Q: What does r2SCAN meta-GGA give for Hf6NiGa2 in P-62m?
A: The average atomic basin volume of hafnium from Bader analysis is 17.8 Å³, the average atomic basin volume of nickel from Bader analysis is 19.9 Å³ and the average atomic basin volume of gallium from Bader analysis is 22.9 Å³.

Q: What does r2SCAN meta-GGA give for Sn2PdSc in I4/mmm?
A: The interband part of Im ε(ω) at a photon energy of 0.5 eV is 55, the interband part of Im ε(ω) at a photon energy of 0.75 eV is 57, the interband part of Im ε(ω) at a photon energy of 1 eV is 60, the interband part of Im ε(ω) at a photon energy of 1.25 eV is 41, the interband part of Im ε(ω) at a photon energy of 1.5 eV is 36 and the interband part of Im ε(ω) at a photon energy of 2 eV is 23.

Task: estimate the r2SCAN meta-GGA result for Al4PdNiCo2 in R-3m.
Answer: interband part of Im ε(ω) at a photon energy of 3 eV 12 and interband part of Im ε(ω) at a photon energy of 5 eV 7.8

Task: estimate the r2SCAN meta-GGA result for ZnPt2Si2 in C2/m.
Answer: absorptive part ε_2 of the interband dielectric function averaged from 800 to 2500 nm 11

Q: What does r2SCAN meta-GGA give for Ga6La5Ca in Cmmm?
A: The PDOS(E_F) of calcium 3d orbitals per eV per atom of Ca is 0.28, the PDOS(E_F) of lanthanum 5d orbitals per eV per atom of La is 0.65, the PDOS(E_F) of lanthanum 4f orbitals per eV per atom of La is 0.086, the PDOS(E_F) of gallium 4s orbitals per eV per atom of Ga is 0.030 and the PDOS(E_F) of gallium 4p orbitals per eV per atom of Ga is 0.34.

Task: estimate the r2SCAN meta-GGA result for Ag3CuY2 in P4mm.
Answer: ω_p 4.22 eV, v_F,rms 6.04 ×10⁵ m/s, ρλ 17.8 ×10⁻¹⁶ Ω m², minimum unscreened plasma frequency 3.47 eV, maximum plasma frequency 4.55 eV and resistivity–mean free path product along the best axis 15.4 ×10⁻¹⁶ Ω m²

Q: What does r2SCAN shifted to the HSE06 gap give for RhSF in P21/c?
A: The zero-frequency electronic refractive index is 3.17, the high-frequency dielectric constant ε_∞ is 10.1, the RI at 589 nm is 4.19, the Δn (long-wavelength limit) is 0.329, the optical birefringence at 589 nm is 0.965 and the direct absorption onset at α = 1 μm⁻¹ is 1.86 eV.

Q: What does r2SCAN meta-GGA give for Fe9Ta2Y in R-3m (remark: metallic, and in good metals electrons carry most of the heat)?
A: The bulk modulus divided by modulus of rigidity is 1.73, the speed of longitudinal sound waves is 5.53 km s⁻¹, the transverse sound velocity is 3.16 km s⁻¹, the Debye sound velocity v_D is 3.51 km s⁻¹, the Debye temperature (Θ_D) is 436 K and the minimum phonon thermal conductivity is 1.1 W/m·K.

Q: What does r2SCAN+rVV10 give for AmAgRb2Br6 in C2/m?
A: The absolute local spin moment on Am including SOC is 5.67 Bohr magnetons and the total spin moment (SOC included) is 5.85 μB per formula unit.

Q: What does r2SCAN meta-GGA give for ScZnSi in Pnma?
A: The density of states at the Fermi level is 0.56 per eV per atom.

Task: estimate the r2SCAN meta-GGA result for Al3Nb12Ti in Pmmm.
Answer: shortest Nb–Nb distance 2.52 angstrom, shortest Nb–Al bond length 2.88 angstrom and shortest Ti–Nb bond length 2.90 angstrom

Task: estimate the r2SCAN meta-GGA result for Al3PtHf3Ge2 in P-62m.
Answer: ρλ along the worst axis 30.5 ×10⁻¹⁶ Ω m²